Computed values

With r2SCAN, we obtain for La3In3Al [C2/m] a second-order elastic constant C11 of 86.6 GPa, a second-order elastic constant C12 of 45.2 GPa, a second-order elastic constant C13 of 24.4 GPa, a second-order elastic constant C22 of 80.4 GPa, a second-order elastic constant C23 of 41.8 GPa and a second-order elastic constant C33 of 93.6 GPa.
With r2SCAN+U+rVV10, we obtain for C2H9FeNO7P2 [#2] a second-order elastic constant C45 of -1.7 GPa, a second-order elastic constant C46 of -2.4 GPa and a second-order elastic constant C56 of -5.2 GPa.
With r2SCAN, we obtain for MnCu3Zn12 intermetallic [#123] a second-order elastic constant C11 of 147 GPa, a second-order elastic constant C12 of 80.8 GPa, a second-order elastic constant C13 of 101 GPa, a second-order elastic constant C33 of 130 GPa, a second-order elastic constant C44 of 68.8 GPa and a second-order elastic constant C66 of 63.7 GPa.
With r2SCAN+rVV10, we obtain for C6H16Cl2P2Sn [P-1] a second-order elastic constant C11 of 20.2 GPa, a second-order elastic constant C12 of 7.2 GPa, a second-order elastic constant C13 of 11.7 GPa, a second-order elastic constant C22 of 22.5 GPa, a second-order elastic constant C23 of 8.5 GPa and a second-order elastic constant C33 of 21.6 GPa.
With r2SCAN, we obtain for EuMnOS [#186] a second-order elastic constant C11 of 117 GPa, a second-order elastic constant C12 of 52.3 GPa, a second-order elastic constant C13 of 51.0 GPa, a second-order elastic constant C33 of 79.5 GPa and a second-order elastic constant C44 of 38.7 GPa.
Calculations on C11H14BrNO3S [#2] with r2SCAN+rVV10 yield a second-order elastic constant C45 of 0.8 GPa, a second-order elastic constant C46 of 2.4 GPa and a second-order elastic constant C56 of 1.0 GPa.
Calculations on C16H12CdCl2N4O2 [#15] with r2SCAN+rVV10 yield a second-order elastic constant C44 of 3.3 GPa, a second-order elastic constant C55 of 5.3 GPa, a second-order elastic constant C66 of 8.3 GPa, a second-order elastic constant C15 of 5.1 GPa, a second-order elastic constant C25 of 1.0 GPa and a second-order elastic constant C35 of 3.0 GPa.
With r2SCAN, we obtain for Ruddlesden-Popper NaYTiO4 [#57] a second-order elastic constant C11 of 153 GPa, a second-order elastic constant C12 of 101 GPa, a second-order elastic constant C13 of 91.5 GPa, a second-order elastic constant C22 of 205 GPa, a second-order elastic constant C23 of 57.8 GPa and a second-order elastic constant C33 of 207 GPa.